{"compound": "WC", "space_group": "P-6m2", "system": "one Ar atom captured by the C monovacancy, Ar with 6 W and 8 C neighbors", "method": "DFT (r2SCAN)", "shortest Ar-W distance [Å]": 2.34, "shortest Ar-C distance [Å]": 2.82, "distance of Ar from the nearest ideal C site (a vacated one) [Å]": 0.00}
{"compound": "La2O3(0001) (hexagonal, hydroxylated, 10.0 OH/nm²)", "system": "band of the O-H stretch of weakly hydrogen-bonded OH bonded to three La (the higher in wavenumber of 2 such; one mode per cell), 1.2 nm² surface cell", "method": "r2SCAN+rVV10", "remark": "such values missed their lab check in r2SCAN+rVV10; one of several forms of this termination", "harmonic wavenumber [cm-1]": 3778, "harmonic wavenumber with D in place of H [cm-1]": 2750}
{"compound": "SiO2 on (001)-oriented Si0.75Ge0.25 strained to match the silicon lattice", "system": "Si atom (bonded to 3 Si at 2.35 to 2.41 Å; 0.0 Å from the defect's centre; 0.9 Å into the Si0.75Ge0.25 from the interface) at a Si dangling bond (backed by three Si) (charge 0; spin moment 1 μB; 0.8 Å into the Si0.75Ge0.25 from the interface) in a stack", "method": "hybrid DFT (HSE06)", "remark": "one small model of the interface; the alloy is an ordered stand-in", "intrinsic-atomic-orbital (IAO) charge of Si (ground state) [e]": -0.02}
{"compound": "unpassivated Al(111) surface", "system": "reaction N2H4 → NH2* + NH2* (dissociative adsorption), 1.10 nm² supercell", "method": "transition-state theory on r2SCAN+rVV10", "remark": "this method missed its lab check on barriers; a structure isn't fully relaxed", "log10 of the rate of crossing the barrier in s⁻¹ (from the gas at 1 Torr, per free site, 400 °C)": 4.8, "log10 of the rate constant of crossing the barrier in s⁻¹ (from the adsorbed state, 100 °C)": 6.7, "log10 of the rate constant of crossing the barrier in s⁻¹ (from the adsorbed state, 200 °C)": 7.9, "log10 of the rate constant of crossing the barrier in s⁻¹ (from the adsorbed state, 300 °C)": 8.7, "log10 of the rate constant of crossing the barrier in s⁻¹ (from the adsorbed state, 400 °C)": 9.3}
{"compound": "Si2CN4", "space_group": "Aea2", "system": "Be_C", "method": "DD-RSH-CAM", "remark": "this charge state isn't settled", "distance from the Be atom to its nearest neighbour, N (charge -1) [Å]": 1.41, "displacement of the Be atom from the lattice site (charge -1) [Å]": 0.23, "distance from the Be atom to its nearest neighbour, N (charge -2) [Å]": 1.46, "displacement of the Be atom from the lattice site (charge -2) [Å]": 0.61}
{"compound": "the aqueous cleavage of the In-N bond of In(OH)2(H2O)-NHIn(OH)2(H2O) (a cluster model of InN) by acid hydrolysis with H3O⁺", "system": "3 further explicit waters, etchant at 1 mol/L, hydrolysis", "method": "r2SCAN-D4/SMD//B3LYP-D4", "remark": "this method missed its lab check; includes the metal's uptake of water; the metal may hold too few waters; forms with a further bridge, which can be much lower, were left out", "Gibbs energy of the reactant complex relative to the separated reactants (25 °C) [kJ/mol]": -91.0, "Gibbs energy of the transition state relative to the separated reactants (In-N breaks and H transfer, 25 °C) [kJ/mol]": -15.6, "Gibbs energy of the product complex relative to the separated reactants (25 °C) [kJ/mol]": -107.8}
{"compound": "amorphous 1:3:6 indium-gallium-zinc oxide", "system": "O atom (bonded to 2 Ga and 1 Zn; 2.65 Å from the defect) at an O vacancy holding two H (charge 0; as two H on metals; the missing O was bonded to 2 Ga and 1 Zn; nearest metals Ga at 1.8 Å, Ga at 1.9 Å, Zn at 2.5 Å, Ga at 2.6 Å and Zn at 3.2 Å)", "method": "DFT (r2SCAN)", "remark": "such values missed their lab check; a learned potential made the glass", "quadrupole coupling C_Q of ¹⁷O [MHz]": 5.35, "field-gradient asymmetry η": 0.36}
{"compound": "wurtzite AlN", "space_group": "P63mc", "system": "Si on Al's site next to interstitial N, charge -1, spin 1/2, about C1 symmetry, nucleus: Al with 4 N at 1.89 to 1.91 Å, 2.69 Å from the atom with the most spin", "method": "hybrid DFT (HSE06)", "remark": "this charge is never the stable one", "quadrupole coupling eQVzz/h of ²⁷Al [MHz]": -1.46, "field-gradient asymmetry η": 0.73, "net spin on the atom (in its Voronoi cell) [electrons]": 0.093, "net p spin on the atom (in its PAW sphere) [electrons]": 0.011, "net d spin on the atom (in its PAW sphere) [electrons]": 0.013}
{"compound": "rutile GeO2", "space_group": "P42/mnm", "system": "Y_Ge, charge 0, spin 1/2, about Cs symmetry, nucleus: Ge with 6 O at 1.79 to 1.93 Å, 1.93 Å from the atom with the most spin", "method": "hybrid DFT (HSE06)", "remark": "the isotropic part lacks core polarization", "isotropic ⁷³Ge hyperfine coupling a [MHz]": 7.21, "axial ⁷³Ge hyperfine coupling b (A∥ = a + 2b) [MHz]": 0.22}
{"compound": "amorphous oxide of Ga and Zn in the atomic ratio 2:1", "system": "Ga atom (bonded to 4 O at 1.83 to 1.86 Å), pristine, quenched model 6", "method": "DFT (r2SCAN)", "remark": "such values missed their lab check; a learned potential made the glass", "quadrupole coupling C_Q of ⁷¹Ga [MHz]": 18.1, "field-gradient asymmetry η": 0.45}
{"compound": "amorphous In2O3", "system": "O atom (bonded to 4 In at 2.07 to 2.21 Å), defect-free, quenched sample 6", "method": "HSE06 on r2SCAN geometries", "remark": "such values missed their lab check; a learned potential made the glass", "quadrupole coupling C_Q of ¹⁷O [MHz]": 1.16}
{"compound": "Sb interstitial in hydrogenated amorphous silicon (a-Si:H, 10 at.% H)", "system": "charge state +1, averaged over cells", "method": "HSE06 on r2SCAN geometries", "remark": "not checked against measurements; a learned potential made the glass; a saddle is unconfirmed; a lower path may be missing; the glass settles at the lowest site, which raises the barrier", "barrier to migrate 10 Å from its lowest site [eV]": 3.24}
{"compound": "monoclinic ZrO2", "system": "Co_Zr, charge -2, spin 3/2, about C1 symmetry, nucleus: O with 3 Zr at 2.10 to 2.22 Å and 1 Co at 2.25 Å, 2.25 Å from the atom with the most spin", "method": "DD-PBE0 on HSE06 geometries", "isotropic ¹⁷O hyperfine coupling a [MHz]": -8.92, "axial ¹⁷O hyperfine coupling b (A∥ = a + 2b) [MHz]": -2.39, "quadrupole coupling eQVzz/h of ¹⁷O [MHz]": -0.43, "net spin on the atom (in its Voronoi cell) [electrons]": 0.031}
{"compound": "monoclinic Ga2O3", "system": "O_i–Ge_Ga complex, charge 0, spin 1/2, on the Ga site with 4 O at a mean 1.84 Å, about C1 symmetry, nucleus: Ga with 6 O at 1.94 to 2.10 Å, 2.9 Å from the atom with the most spin", "method": "r2SCAN on HSE06 geometries", "remark": "this charge is never the stable one", "quadrupole coupling eQVzz/h of ⁶⁹Ga [MHz]": 11.8, "net spin on the atom (in its Voronoi cell) [electrons]": -0.004}
{"compound": "β-Si3N4(10-10) with 4.5 NH2 and 4.5 NH per nm²", "system": "band of the antisymmetric N-H stretch of hydrogen-bonded NH2 bonded to Si (6 modes per cell) at the reacting site before the step N-H* + HfCl4 → N-HfCl3* + HCl, 1.3 nm² cell", "method": "rev-vdW-DF2", "remark": "such values missed their lab check in r2SCAN+rVV10", "harmonic wavenumber (intensity-weighted mean) [cm-1]": 3419}
{"compound": "α-cristobalite SiO2(101) surface with 4.9 single silanol groups per nm²", "system": "band of the O-H stretch of weakly hydrogen-bonded OH bonded to Si (the higher in wavenumber of 2 such; 2 modes per cell) at the reacting site before the step O-H* + Ru(EtCp)(dmpd) → O-Ru(dmpd)* + EtCpH (dmpd = 2,4-dimethylpentadienyl), 1.6 nm² surface cell", "method": "r2SCAN+rVV10", "mean length of the stretching bonds [Å]": 0.964, "Cartesian force constant between the bond's two atoms (along the bond) [eV/Å²]": 48.9, "hydrogen-bond length from H to O [Å]": 2.55}
{"compound": "single Fe adatom at a close-packed step on vicinal Ta(110)", "method": "transition-state theory on RPBE with PBEsol's prefactor", "remark": "the same calculation in r2SCAN+rVV10 missed its lab check on barriers", "rate per path of hopping along the step's foot (25 °C) [s⁻¹]": 91000, "rate per path of hopping along the step's foot (100 °C) [s⁻¹]": 2.8e+06, "rate per path of hopping along the step's foot (250 °C) [s⁻¹]": 1.4e+08, "rate per path of hopping along the step's foot (400 °C) [s⁻¹]": 1.2e+09}
{"compound": "amorphous oxide of Ga and Zn in the atomic ratio 5:1", "system": "Ga atom (with a share of the trapped electrons; neighbours O at 1.84, 1.87 and 1.98 Å; nearest metal Ga at 2.43 Å; 1.54 Å from the defect) at an O vacancy holding one H (charge -1; as H on metal; the missing O was bonded to 3 Ga; nearest metals Ga at 1.5 Å, Ga at 1.5 Å, Ga at 1.8 Å, Ga at 3.3 Å and Ga at 3.5 Å)", "method": "r2SCAN ΔSCF", "remark": "not checked against measurements; a learned potential made the glass; metals trap two of the electrons; without the cell's charged background, about 0.2 eV higher per unit of positive charge", "core-level Ga 2p binding-energy shift (relative to its element's mean in the defect-free film) [eV]": -0.41}
{"compound": "aqueous [VO(C2H6O7P2)(H2O)3]", "system": "distorted octahedral, doublet, ligand bound by 2 phosphoryl O, protonated at alcohol O and phosphoryl O ×2; ligand, in any protonation state: 1-hydroxyethane-1,1-diphosphonate", "method": "ωB97M-V/SMD//B3LYP-D4 with no outer waters", "lowest Wiberg bond order from V to the ligand's phosphoryl O": 0.47, "highest Wiberg bond order from V to the ligand's phosphoryl O": 0.48, "Wiberg bond order from V to oxo": 2.09, "lowest Wiberg bond order from V to water": 0.14, "highest Wiberg bond order from V to water": 0.30}
{"compound": "Ir(MeCp) adsorbed on Ir(111) precovered with 3.7 N per nm²", "system": "supercell area of 1.61 nm²", "method": "r2SCAN+rVV10//rev-vdW-DF2", "remark": "the same calculation in rev-vdW-DF2 missed its lab check on clean surfaces; the clean surface's cell may differ in width", "change in adsorption energy from the clean surface (positive if weaker) [eV]": 0.06}
{"compound": "amorphous 2:1:3 indium-gallium-zinc oxide", "system": "O atom (bonded to 3 In and 2 Zn; 2.65 Å from the defect) at an O vacancy holding one H (charge -1; as H on metal; the missing O was bonded to 1 In and 3 Zn; nearest metals In at 1.6 Å, Zn at 2.0 Å, Zn at 2.0 Å, Zn at 2.2 Å and Zn at 3.1 Å)", "method": "HSE06 on r2SCAN geometries", "remark": "such values missed their lab check; a learned potential made the glass; it may ionize in a larger cell; metals trap two of the electrons, and in HSE06 such forms are almost never as stable as charge +1", "quadrupole coupling C_Q of ¹⁷O [MHz]": -2.62}
{"compound": "amorphous 1:2:1 indium-gallium-zinc oxide", "system": "12 O atoms (those within 4 Å of the defect) at an O vacancy (charge +2; the missing O was bonded to 2 Ga and 1 Zn; nearest metals Ga at 2.5 Å, Zn at 2.7 Å, Ga at 2.7 Å, Ga at 2.9 Å and Ga at 3.1 Å)", "method": "DFT (r2SCAN)", "remark": "not checked against measurements; a learned potential made the glass; without the cell's charged background, about 0.2 eV higher per unit of positive charge", "mean initial-state O 1s binding-energy shift (relative to the same atoms without the defect) [eV]": 0.22}
{"compound": "interstitial Si near the interface of Si4O5N2 on Si(001)", "system": "a-Si4O5N2, 0.3 Å from interface 1, bonding 1 N + 3 Si (charge +2) / 1 O + 2 Si (charge -2)", "method": "HISS", "remark": "one site in one model; shallow levels aren't counted", "stable charge across the gap of Si [e]": 0.00}
{"compound": "anatase TiO2", "space_group": "I41/amd", "system": "Mn_Ti, charge 0, spin 3/2, about D2d symmetry, nucleus: Mn with 6 O at 1.89 to 1.90 Å, part of the defect and with the most spin", "method": "hybrid DFT (HSE06)", "remark": "transition-metal guests' couplings missed their lab check; the orbital term is left out, and may be large", "principal ⁵⁵Mn hyperfine value (smallest in size) [MHz]": -129, "principal ⁵⁵Mn hyperfine value (middle in size) [MHz]": -130, "principal ⁵⁵Mn hyperfine value (largest in size) [MHz]": -130, "core-polarization part of the isotropic ⁵⁵Mn hyperfine coupling [MHz]": -250}